First-principles data

| Compound | Space group | Functional | Remark | Calculated band gap [eV] |
|---|---|---|---|---|
| IrBe2Al | Fm-3m | HSE06 hybrid DFT | - | 0.0 |
| CuScTi11O24 | P-1 | r²SCAN+U | - | 0.6 |
| thortveitite-type cadmium pyrovanadate | - | GW (G0W0 from r²SCAN) | - | 4.3 |
| CsNb3O8 | Pmmn | HSE06 hybrid DFT | - | 4.2 |
| Dy2CF2 | R-3m | r²SCAN+rVV10 | 4f levels left out | 1.1 |
| LiBa24N8F23 | Cm | r²SCANh | - | 0.7 |
| Ba5BeTa24O66 | C2 | HSE06 hybrid DFT | - | 5.0 |
| cation-ordered rock-salt lithium orthoniobate | - | HSE06 hybrid DFT | - | 5.7 |